DFT results

According to r²SCAN, MoCoRhCu (I-4m2) has a density ρ of 10.54 g/cc, an average nearest-neighbor distance ⟨dNN⟩ of 2.596 Å, an average nearest-neighbor distance around Rh (CN = 12) of 2.617 Å and an average nearest-neighbor distance around Co (CN = 12) of 2.617 Å.
Measurements on BiSeI (Pnma) find an ionisation energy of 6.3 eV (approximate, BiOI contamination on sample surface). At the TASK level, a two-dimensional crystal of bismuth selenoiodide (No. 11) (2 layers) shows a valence band maximum below the vacuum level of 6.4 eV.